First-principles data

crystal  case  theory  remark  result
bare (010) facet of the β polymorph of Ga2O3  ordered monolayer of the phosphonic acid C4H11O3P (R-PO(OH)2 → RPO3H* + H*, R = butyl, H* on a surface anion), 2-molecule cell, 2.91 molecules/nm²  BEEF-vdW on rev-vdW-DF2 geometries  this kind of calculation missed its lab check; such changes were mostly too negative; protons moved, so the layer isn't quite the equation's product; includes a rearrangement of the surface  change in work function on coating (the step in the vacuum level, with no band bending) -0.83 eV
uncoated NiAl(110) substrate  ordered monolayer of the amine C12H27N (R-NH2 → RNH2*, R = dodecyl), 2-molecule cell, 3.46 molecules/nm²  optB88-vdW on rev-vdW-DF2 geometries  this kind of calculation missed its lab check; such changes were mostly too negative; noisy by about 0.05 eV  change in work function on coating -2.50 eV
clean Pt(111)  ordered monolayer of the phosphonic acid C8H19O3P (R-PO(OH)2 → RPO3* + H2, R = octyl), 2-molecule cell, 4.28 molecules/nm²  rev-vdW-DF2  this kind of calculation missed its lab check; such changes were mostly too negative  change in work function on coating -1.58 eV
clean Al(111)  ordered monolayer of the thiol C11H24S (R-SH → RS* + ½ H2, R = undecyl), 1-molecule cell, 3.63 molecules/nm²  rev-vdW-DF2  this kind of calculation missed its lab check; such changes were mostly too negative; a thicker slab binds a little more weakly  change in work function on coating -0.82 eV
uncoated RuAl(110) substrate  ordered monolayer of the alcohol C12H26O (R-OH → RO* + ½ H2, R = dodecyl), 2-molecule cell, 5.32 molecules/nm²  optB88-vdW on rev-vdW-DF2 geometries  this kind of calculation missed its lab check; r2SCAN+rVV10's magnetism here may be an artefact; such changes were mostly too negative; noisy by about 0.05 eV  change in work function on coating -2.16 eV
uncoated GaN(10-10) substrate  ordered monolayer of the alcohol C18H38O (R-OH → RO* + H*, R = octadecyl, H* on a surface anion), 2-molecule cell, 2.43 molecules/nm²  BEEF-vdW on rev-vdW-DF2 geometries  this kind of calculation missed its lab check; such changes were mostly too negative  change in work function on coating (the step in the vacuum level, with no band bending) -0.17 eV
rutile TiO2, clean (110) surface  ordered monolayer of the amine C10H6F17N (R-NH2 → RNH2*, R = 1H,1H,2H,2H-perfluorodecyl), 2-molecule cell, 2.09 molecules/nm²  r²SCAN+rVV10 on rev-vdW-DF2 geometries  this kind of calculation missed its lab check; sensitive to the slab's thickness; such changes were mostly too negative  change in work function on coating (the step in the vacuum level, with no band bending) -0.76 eV
clean Cu(100)  ordered monolayer of the carboxylic acid C12H22O2 (R-COOH → RCOO* + ½ H2, R = undec-10-enyl), 2-molecule cell, 4.51 molecules/nm²  BEEF-vdW on rev-vdW-DF2 geometries  this kind of calculation missed its lab check; such changes were mostly too negative  change in work function on coating -0.23 eV